Within ωB97X-D3(BJ), the vapor-phase protolysis Si(CH₃)₂(N(CH₃)₂)(NH₂) + NH₃ → Si(CH₃)(N(CH₃)₂)(NH₂)₂ + CH₄ is found to have an entropy change of the reaction at 298 K and 1 bar of -14.7 J/(mol K) and a vibrational zero-point term in Δ_rH of 1.2 kJ/mol. the gas-phase oxidative addition PtCl2(CO) + SiHCl3 → PtH(SiCl3)Cl2(CO) was studied in ωB97X-D3(BJ) (remark: a species has a lower, rearranged form), where its entropy change of the reaction at 298 K and 1 bar equals -172.8 J/(mol K) and its vibrational zero-point term in Δ_rH equals 3.8 kJ/mol. MoO₂F₂(g) + (CH₃)₂NNH₂(g) → MoO₂(CH₃N(CH₃)NH)F(g) + HF(g) was studied in ωB97X-D3(BJ), where its entropy change of the reaction at 298 K and 1 bar equals -36.7 J/(mol K) and its vibrational zero-point term in Δ_rH equals -6.9 kJ/mol. the gas-phase oxidative addition Ir(Me-amd)(CO) + H2 → IrH2(Me-amd)(CO) (Me-amd: N,N'-dimethylacetamidinate) was studied in ωB97X-D3(BJ), where its entropy change of the reaction at 298 K and 1 bar equals -121.8 J/(mol K) and its vibrational zero-point term in Δ_rH equals 17.8 kJ/mol. the gas-phase ligand-exchange reaction TaBr₅ + TiCl₄ → TaBr₄Cl + TiBrCl₃ was studied in ωB97X-D3(BJ), where its entropy change of the reaction at 298 K and 1 bar equals 18.0 J/(mol K) and its vibrational zero-point term in Δ_rH equals 0.2 kJ/mol. Within ωB97X-D3(BJ), the gas-phase protolysis Mo(CH2CHCH2)Cp(CO)2 + (CH3)2NNH2 → Mo(CH3N(CH3)NH)Cp(CO)2 + CH3CHCH2 is found to have an entropy change of the reaction at 298 K and 1 bar of 2.7 J/(mol K) and a vibrational zero-point term in Δ_rH of -2.9 kJ/mol. Within ωB97X-D3(BJ), the gas-phase ligand-exchange reaction Ti(CH₃)₂F₂ + Al(CH₃)₃ → Ti(CH₃)₃F + Al(CH₃)₂F is found to have an entropy change of the reaction at 298 K and 1 bar of 17.4 J/(mol K) and a vibrational zero-point term in Δ_rH of -3.4 kJ/mol. Within ωB97X-D3(BJ), the gas-phase abstraction PtF6 + SiCl3 → PtF5 + SiCl3F is found to have an entropy change of the reaction at 298 K and 1 bar of 13.2 J/(mol K) and a vibrational zero-point term in Δ_rH of 0.6 kJ/mol. the gas-phase reaction TiEt(OMe)3 → Ti(OMe)3 + Et was studied in PBE0-D3(BJ), where its entropy change of the reaction at 298 K and 1 bar equals 192 J/(mol K). the gas-phase oxidative addition Pt(CH3)2(CO)2 + CH3CH2I → Pt(C2H5)(CH3)2I(CO)2 was studied in ωB97X-D3(BJ), where its entropy change of the reaction at 298 K and 1 bar equals -183.5 J/(mol K) and its vibrational zero-point term in Δ_rH equals 7.6 kJ/mol. the gas-phase abstraction Mo(PhEt)2 + CH3 → Mo(cyclo[C(CHCH3)CHCHCHCHCH])(PhEt) + CH4 (PhEt: ethylbenzene) was studied in ωB97X-D3(BJ), where its entropy change of the reaction at 298 K and 1 bar equals 8.7 J/(mol K) and its vibrational zero-point term in Δ_rH equals 3.2 kJ/mol. Within ωB97X-D3(BJ), the gas-phase ligand-exchange reaction TaH(CH₃O)₄ + BH₃ → TaH₂(CH₃O)₃ + BH₂OCH₃ is found to have an entropy change of the reaction at 298 K and 1 bar of 26.1 J/(mol K) and a vibrational zero-point term in Δ_rH of 7.4 kJ/mol. Within ωB97X-D3(BJ), the gas-phase ligand-exchange reaction SiHCl₂CH₂CH₃ + Zn(C₂H₅)₂ → SiHCl(CH₂CH₃)₂ + Zn(C₂H₅)Cl is found to have an entropy change of the reaction at 298 K and 1 bar of -4.1 J/(mol K) and a vibrational zero-point term in Δ_rH of 2.9 kJ/mol. Within ωB97X-D3(BJ), the gas-phase ligand-exchange reaction NiCl₂ + Al(C₂H₅)₃ → Ni(C₂H₅)Cl + Al(C₂H₅)₂Cl is found to have an entropy change of the reaction at 298 K and 1 bar of -1.2 J/(mol K) and a vibrational zero-point term in Δ_rH of 2.3 kJ/mol. the gas-phase protolysis Mo(CH2CHCH2)Cp(CO)2 + CH3CH(CH3)OH → Mo(CH3CH(CH3)O)Cp(CO)2 + CH3CHCH2 was studied in ωB97X-D3(BJ), where its entropy change of the reaction at 298 K and 1 bar equals 20.5 J/(mol K) and its vibrational zero-point term in Δ_rH equals -6.2 kJ/mol. Within ωB97X-D3(BJ), the gas-phase conversion of CuI to Cu(SiHCl₂) via silylation by SiH₂Cl₂ with release of HI is found to have an entropy change of the reaction at 298 K and 1 bar of 4.1 J/(mol K) and a vibrational zero-point term in Δ_rH of -8.2 kJ/mol.